DFT results

r2SCAN + SOC gives electrons in TiGeO4 (space group P21/c, monoclinic) a highest power factor over relaxation time (300 K) of 5.9 ×10¹⁰ W/(m K² s), a highest power factor over relaxation time (600 K) of 24 ×10¹⁰ W/(m K² s) and a highest power factor over relaxation time (900 K) of 43 ×10¹⁰ W/(m K² s).
HSE06 + SOC gives electrons in SrLaAuS3 (space group Cmcm, orthorhombic) a highest power factor over relaxation time (with a coefficient of at least 100 microvolt per K, 300 K) of 6.2 ×10¹⁰ W/(m K² s).
HSE06 + SOC predicts that electrons in BS2F3 (space group C2/c, monoclinic) has a highest power factor over relaxation time (300 K) of 16 ×10¹⁰ W/(m K² s), a highest power factor over relaxation time (600 K) of 28 ×10¹⁰ W/(m K² s) and a highest power factor over relaxation time (900 K) of 34 ×10¹⁰ W/(m K² s).
HSE06 + SOC gives electrons in orthorhombic antiperovskite Ba3SiO a highest power factor over relaxation time (300 K) of 4.6 ×10¹⁰ W/(m K² s), a highest power factor over relaxation time (600 K) of 15 ×10¹⁰ W/(m K² s) and a highest power factor over relaxation time (900 K) of 27 ×10¹⁰ W/(m K² s).
HSE06 + SOC gives electrons in cubic HgF2 a highest power factor over relaxation time (300 K) of 2.4 ×10¹⁰ W/(m K² s), a highest power factor over relaxation time (600 K) of 6.8 ×10¹⁰ W/(m K² s) and a highest power factor over relaxation time (900 K) of 12 ×10¹⁰ W/(m K² s).
r2SCAN + SOC gives electrons in Sr3MgPdO6 (space group R-3c) (remark: The electrons are so heavy that they may hop rather than move in bands, which the calculation assumes) a highest power factor over relaxation time (300 K) of 20 ×10¹⁰ W/(m K² s), a highest power factor over relaxation time (600 K) of 22 ×10¹⁰ W/(m K² s) and a highest power factor over relaxation time (900 K) of 21 ×10¹⁰ W/(m K² s).
HSE06 + SOC predicts that holes in Cd4TeSeS2 (space group I-42m) has a highest power factor over relaxation time (300 K) of 7.0 ×10¹⁰ W/(m K² s), a highest power factor over relaxation time (600 K) of 26 ×10¹⁰ W/(m K² s) and a highest power factor over relaxation time (900 K) of 47 ×10¹⁰ W/(m K² s).
HSE06 + SOC predicts that electrons in Rh3InPbS2 (space group R-3m, rhombohedral) has a highest power factor over relaxation time (300 K) of 2.6 ×10¹⁰ W/(m K² s), a highest power factor over relaxation time (600 K) of 8.1 ×10¹⁰ W/(m K² s) and a highest power factor over relaxation time (900 K) of 11 ×10¹⁰ W/(m K² s).
HSE06 + SOC predicts that holes in GaAl2N3 (space group Cm) has a highest power factor over relaxation time (300 K) of 16 ×10¹⁰ W/(m K² s), a highest power factor over relaxation time (600 K) of 40 ×10¹⁰ W/(m K² s) and a highest power factor over relaxation time (900 K) of 58 ×10¹⁰ W/(m K² s).
r2SCAN + SOC gives electrons in GeOSe (space group P21/c) a highest power factor over relaxation time (with a coefficient of at least 100 microvolt per K, 300 K) of 5.7 ×10¹⁰ W/(m K² s).
HSE06 + SOC predicts that electrons in Sr(BF4)2 (space group P-3m1, trigonal) has a highest power factor over relaxation time (300 K) of 3.5 ×10¹⁰ W/(m K² s), a highest power factor over relaxation time (600 K) of 9.6 ×10¹⁰ W/(m K² s) and a highest power factor over relaxation time (900 K) of 17 ×10¹⁰ W/(m K² s).
r2SCAN + SOC gives holes in Mo3Se4S2 (space group P3m1) (remark: The undoped crystal's own electrons and holes change the coefficient by 10 μV/K or more up to 10¹⁸ per cm³ at 600 K and up to 10¹⁹ at 900 K, and the second set's often at heavier doping and lower temperature too. Those values, of which some even have their sign reversed, hang on the gap, and on giving electrons and holes the same relaxation time. r2SCAN usually makes a gap too narrow. HSE06 gives these bands a gap of 0.83 eV) a highest power factor over relaxation time (300 K) of 6.2 ×10¹⁰ W/(m K² s), a highest power factor over relaxation time (600 K) of 19 ×10¹⁰ W/(m K² s) and a highest power factor over relaxation time (900 K) of 35 ×10¹⁰ W/(m K² s).